Calculated properties

[ωB97M-V/C-PCM//B3LYP-D4 with no outer waters] the aqueous equilibrium [Ru(NH2OH)2(H2O)4]³⁺ + NH2OH ⇌ [Ru(NH2OH)3(H2O)3]³⁺ + H2O, ligand, in any protonation state: hydroxylamine (remark: the same calculation in ωB97M-V/SMD missed its lab check): log₁₀ K_bind (25 °C) = 8.4
[LDA] polar orthorhombic (Pca21) Hf0.5Zr0.5O2 with Ge on 6.25% of the cation sites, (001) film at -1% biaxial strain, one quasi-random Hf15Zr15Ge2O64 cell, uniform polarization reversal through the tetragonal structure (remark: the same calculation in r2SCAN+rVV10 missed its lab check; real films switch at far lower fields): intrinsic coercive field for forward switching, from the steepest slope of the energy path = 10.0 MV/cm, ideal coercive field from the steepest point of the switching energy profile, backward = 10.0 MV/cm
[r2SCAN+rVV10] SiH3 on Si(100)-(2×1) with each dimer atom capped by a single Cl, coverage 0.85 per nm², reacted: SiH3Cl (with Cl from the surface, unbound) (remark: not checked against measurements; other products may be lower): reactive chemisorption energy, gas-phase reference (negative = exothermic) = -0.77 eV
[optB88-vdW//r2SCAN+rVV10] bare platinum(111), reaction Hf(NMe2)4 → Hf(NMe2)3* + NMe2* (Hf(NMe2)4 = tetrakis(dimethylamido)hafnium) at a full inhibitor layer of butanethiol (bound by BuSH → C4H9S* + ½ H2; 5.4 per nm²), less one molecule per cell,, 1.67 nm² cell (remark: not checked against measurements; a surface atom is drawn up, over an unknown barrier; the inhibitors move aside, over an unknown barrier): ΔEr for forming the adsorbed products from the non-interacting reactants = 1.20 eV
[transition-state theory on r2SCAN+rVV10] bare tungsten(110), reaction MoO2Cl2 → MoO2Cl* + Cl* at a full inhibitor layer of bis(dimethylamino)dimethylsilane (bound by SiMe2(NMe2)2 → SiC4H12N* + C2H6N*; 1.3 per nm²), less one molecule per cell,, 1.48 nm² cell, gas at 10 Pa (remark: not checked against measurements; an upper limit; with estimated vibrations): log10 of the probability of reaction per gas-surface collision at 400 °C = 0.0
[RPBE] cubic rhodium metal (Fm-3m, #225), vacancy-mediated jump of one Sb solute atom into an adjacent vacant Rh site, 2.69 Å jump with fractional vector 0, 0.5, 0.5 (remark: not checked against measurements): forward hop barrier = 0.76 eV
[r2SCAN+rVV10] hydroxyl-covered (0001) face of alpha-Al2O3 with 15.3 bridged OH groups/nm², band of the rock of SiH2 bonded to Cl and O (mixed with the twist of SiH2 bonded to Cl and O; one mode per cell) at the reacting site after the step O-H* + SiH2Cl2 → O-SiH2Cl* + HCl, 1.4 nm² cell (remark: such values missed their lab check in r2SCAN+rVV10; the product may have lower forms): harmonic frequency ω = 671 1/cm
[optB88-vdW on rev-vdW-DF2 geometries] bare Ag(111), ordered monolayer of the phosphonic acid C10H6F17O3P (R-PO(OH)2 → RPO3H* + ½ H2, R = 1H,1H,2H,2H-perfluorodecyl), 3.47 molecules per nm², 1 per cell (remark: not checked against measurements; noisy by about 0.05 eV): φ (uncoated substrate) = 4.82 eV